Computed values

HSE03 predicts that Sc<sub>2</sub>TiSiO<sub>7</sub> [Cm, #8] (remark: doubtful: it includes the strain energy of another functional's geometry) has an energy relative to the composition-weighted average of Sc<sub>2</sub>Si<sub>2</sub>O<sub>7</sub> and Sc<sub>2</sub>Ti<sub>2</sub>O<sub>7</sub> in their C2/m forms of 9.930 meV per atom.